Task: estimate the PET-OMat-S (machine-learned potential) result for a freestanding sheet of AlBN₂ (remark: doubtful: the cell and its end members may not have kept one structure).
Answer: enthalpy of mixing from the two-dimensional end members BN and AlN of the same structure type 266.9 meV/atom

Task: estimate the GGA-PBEsol result for a freestanding sheet of Al₂BN₃ (remark: doubtful: the cell and its end members may not have kept one structure).
Answer: enthalpy of mixing from the two-dimensional end members BN and AlN of the same structure type 105.0 meV/atom

Task: estimate the GGA-PBEsol result for a sheet of Al3BN4 (remark: doubtful: the cell and its end members may not have kept one structure).
Answer: enthalpy of mixing from the two-dimensional end members BN and AlN of the same structure type 194.8 meV/atom

Q: What does SevenNet-l3i5 (machine-learned potential) give for a sheet of AlB2N3 (remark: doubtful: the cell and its end members may not have kept one structure)?
A: The enthalpy of mixing from the two-dimensional end members BN and AlN of the same structure type is 107.2 meV/atom.